HSEsol gives a (110)-oriented WAg surface (Cmme) (10.3 Å thick) a near-Fermi-level density of states (DOS, window half-width ≈ 0.2 eV) of 0.425 states/eV per atom.
HSE predicts that RbCdZrF7 (Cmcm) has a theoretical widest DOS gap near the Fermi level EF of 7.438 eV and a theoretical ε(lowest unoccupied) − ε(highest occupied) of 7.438 eV.